Simulation summary

Crystal & Symmetry & System & Functional & Remark & Result \\
\hline
Ru2Al3 & I4/mmm & structure type Os2Al3, tensile axis ∥ [001], other σij = 0 & DFT (r2SCAN) & - & smallest ruthenium–aluminum separation at maximum stress between atoms that were neighbours at zero strain 2.52 Å; maximum Ru–Al bond length at peak stress (bonds as defined in the unstrained crystal) 3.69 Å; shortest interatomic distance d(Al–Al) at the highest stress for pairs that were neighbours before straining 2.98 Å; longest Al–Al bond length at peak stress (bonds as defined in the unstrained crystal) 3.12 Å; shortest interatomic distance d(Ru–Ru) at the highest stress for pairs that were neighbours before straining 3.21 Å; longest Ru–Ru bond length at peak stress (bonds as defined in the unstrained crystal) 3.21 Å \\
Ru substituting for Cu at the (101)[010] symmetric tilt grain boundary in θ-CuAl2 & - & 1.08 solute atoms per nm² & DFT (r2SCAN) & a lower structure of the clean boundary exists & minimum Ru–Al separation 2.41 Å; minimum Ru–Cu separation 2.50 Å; dilation normal to the GB plane relative to the clean GB 0.05 Å \\
Ru_Sc substitution at the Σ5 (310)[001] STGB in Cu3Au-type Al3Sc & - & number of solute atoms per unit GB area = 0.95 nm⁻² & DFT (r2SCAN) & - & minimum Ru–Al separation 2.41 Å; minimum Ru–Sc separation 2.62 Å; dilation normal to the GB plane relative to the clean GB -0.03 Å \\